Calculated properties

[SOGGA] Cu₄Zn₅ [No. 139], mercury substituting for zinc (next to 6 Cu and 6 Zn), 1 in 15: DOS near E_F (about ±0.4 eV) = 0.237 states/eV per atom
[HISS] SrCaO₄ [No. 12], (010)-oriented surface, 7.1 Å film: ionization potential (IP) = 5.07 eV
[r²SCAN-L] TiPdSi [Pnma], Zr substituting for Ti, 1 in 8: energy of substitution = -0.38 eV
[GGA-PBEsol] InAu2Sb [P4/mmm], (110) surface, 8.4 Å film: surface energy per unit area = 0.46 J m⁻²
[HSE] Ru₃Co₃Ge₂Si₄ [No. 38]: DOS near E_F (about ±0.4 eV) = 0.217 states/eV per atom, spin polarization near the Fermi level = 33.26 %, maximum atom-resolved spin moment = 1.393 Bohr magnetons
[HSE12s] Ti5Pd [P4/mmm], (110) surface, 8.2 Å film (remark: doubtful: it includes the strain energy of another functional's geometry): surface energy per unit area = 1.83 J m⁻²
[LDA] CdPSe₂S [No. 12], free-standing 2D crystal, 1 layer: E_vac − E_CBM = 4.32 eV
[MACE-MPA-0+D3(BJ) (machine-learned potential)] silver aluminum selenide (AgAlSe₂) [No. 166], neutral missing selenium atom, 28-atom cell, from the pure elements: E_form = 2.22 eV
[r²SCAN] orthorhombic nickel monosilicide [No. 62], (001)-oriented surface, 5.5 Å film: mean nearest-neighbour distance = 2.229 Å, extent of the slab's atomic coordinates along the surface normal = 4.049 Å, minimum interatomic distance = 2.206 Å
[HSE] Ba2GeP2 [P21/c], Al substituting for Ge, 1 in 8: energy of substitution = -0.15 eV
[r²SCAN] Ti2GaN, (11-20) film, about 9 Å thick (on the ordered crystal's own axes): DOS near E_F (about ±0.2 eV) = 0.565 states/eV per atom
[GGA-PBEsol] CrCo3 [P63/mmc], (0001) surface, 7.8 Å film (remark: doubtful): mean nearest-neighbour distance = 2.375 Å, extent of the slab's atomic coordinates along the surface normal = 5.834 Å, minimum interatomic distance = 2.369 Å
[r²SCAN] GaAlSe3, neutral Al vacancy in a sheet, 60-atom cell, from the pure elements: E_form = 5.18 eV
[MACE-MPA-0 (machine-learned potential)] MgGaAs [No. 5] (remark: doubtful): compression modulus = 53 GPa
[r²SCAN] Hf₄InC₂As [No. 187], neutral interstitial indium, 32-atom cell: DOS near E_F (about ±0.4 eV) = 0.233 states/eV per atom
[MACE-MPA-0 (machine-learned potential)] Zr₂Fe₈SiGe₃ [No. 38]: polycrystalline shear modulus in the Voigt-Reuss-Hill approximation = 45.73 GPa, isotropic Young's modulus in the Voigt–Reuss–Hill (VRH) scheme = 125.3 GPa, maximum zone-centre phonon frequency ω_max of the modelled cell = 359.7 cm⁻¹, energy of mixing ΔE_mix (reference states: ZrFe₄Si₂ and ZrFe₄Ge₂, both in space group P42/mnm) = 2.385 meV per atom, isotropic Poisson ratio (VRH) = 0.370, longitudinal acoustic velocity (polycrystalline average) = 5.352 km s⁻¹
[HSE] Na₂LiCoH₆ [No. 164], (112̄0)-oriented surface, 5.0 Å film: calculated minimum vertical band gap = 4.226 eV
[BEEF-vdW] MnCo₂Al [No. 225], bismuth substituting for manganese, 1 in 8 (remark: doubtful: it includes the strain energy of another functional's geometry): energy of substitution = 2.73 eV
[r²SCAN] Ta₂Cr₂MoFe [No. 12] (remark: doubtful): energy of mixing ΔE_mix (reference states: Ta₂Cr₃Fe and Ta₂Mo₃Fe, both in space group R3̄m) = 15.26 meV per atom
[r²SCAN] Hf₄GaAlN₂ [No. 187], neutral gallium-on-aluminum antisite defect, 32-atom cell: DOS near E_F (about ±0.4 eV) = 0.311 states/eV per atom
[r²SCAN+D3(BJ)] SrZn3Ga [I4mm], Ge substituting for Ga, 1 in 5: DOS near E_F (about ±0.4 eV) = 0.379 states/eV per atom
[GGA-PBEsol] Ca₃MnN₄ [No. 31], scandium substituting for calcium (site 1 of 2), 1 in 12: energy of substitution = -1.20 eV
[GGA-PBEsol] InAu₃Sn [No. 59], (001)-oriented surface, 9.8 Å film: DOS near E_F (about ±0.2 eV) = 0.404 states/eV per atom
[HISS] gadolinium vanadate (GdVO₄), (100) surface slab, about 7 Å thick: maximum atom-resolved spin moment = 6.924 Bohr magnetons